{"formula": "CuCoGaO4", "sg": "Imma", "case": "Rh substituting for Co, 1 in 4", "xc": "r²SCAN+rVV10", "remark": "not the ground state", "density of states within about 0.4 eV of the Fermi level [states/eV per atom]": 0.377, "spin polarisation near the Fermi level [%]": -43.28, "net spin moment of the cell [μB]": 19.84, "largest spin moment on one atom [μB]": 2.775}
{"formula": "Nb5Fe4Si4", "sg": "I4/m", "case": "neutral Fe-on-Nb antisite (12-fold site), 26-atom cell", "xc": "DFT (LDA)", "density of states within about 0.4 eV of the Fermi level [states/eV per atom]": 0.971, "spin polarisation near the Fermi level [%]": 1.27, "net spin moment of the cell [μB]": 1.021, "largest spin moment on one atom [μB]": 1.326}
{"formula": "SrAu3Ge", "sg": "#12", "xc": "DFT-r2SCAN", "density of states within about 0.4 eV of the Fermi level [states/eV per atom]": 0.360}
{"formula": "Sr3BiO6", "sg": "#148", "case": "Sb(Bi) center (site 2 of 2), 1 in 4", "xc": "r²SCAN+D3(BJ)", "density of states within about 0.4 eV of the Fermi level [states/eV per atom]": 0.899}
{"formula": "Mg3PdAl3SnGe", "sg": "#174", "xc": "DFT-r2SCAN", "density of states within about 0.4 eV of the Fermi level [states/eV per atom]": 0.210, "energy of mixing from Mg3PdAl3Ge2 and Mg3PdAl3Sn2 in the P-62m structure [meV/atom]": 9.339}
{"formula": "Cu4GaP10", "sg": "R3m", "case": "neutral P vacancy (site 2 of 4), 30-atom cell", "xc": "MS-PBEl", "density of states within about 0.4 eV of the Fermi level [states/eV per atom]": 0.236}
{"formula": "ScCu9In2", "sg": "#12", "case": "neutral Cu(In) center, 36-atom cell", "xc": "DFT-HSE06", "density of states within about 0.4 eV of the Fermi level [states/eV per atom]": 0.383}
{"formula": "Fe3Co3PdNi9", "sg": "#6", "xc": "HISS", "density of states within about 0.4 eV of the Fermi level [states/eV per atom]": 0.233, "spin polarisation near the Fermi level [%]": -17.22, "largest spin moment on one atom [μB]": 3.372}
{"formula": "NbWS4", "sg": "#160", "case": "neutral Nb(W) center (site 1 of 2), 36-atom cell", "xc": "HSE06+D3(BJ)", "density of states within about 0.4 eV of the Fermi level [states/eV per atom]": 0.378}
{"formula": "ScTe3", "sg": "#11", "xc": "rev-vdW-DF2", "remark": "doubtful", "density of states within about 0.4 eV of the Fermi level [states/eV per atom]": 0.295}
{"formula": "Cu6Ru6Nb3Ir", "sg": "#156", "xc": "DFT-PBEsol", "density of states within about 0.4 eV of the Fermi level [states/eV per atom]": 0.670, "energy of mixing from Cu3Ru3Ir2 and Cu3Ru3Nb2 in the P-3m1 structure [meV/atom]": 19.72}
{"formula": "RuWO5", "sg": "Pmma", "case": "neutral O vacancy (next to 2 Ru), 28-atom cell", "xc": "MS0", "density of states within about 0.4 eV of the Fermi level [states/eV per atom]": 0.353}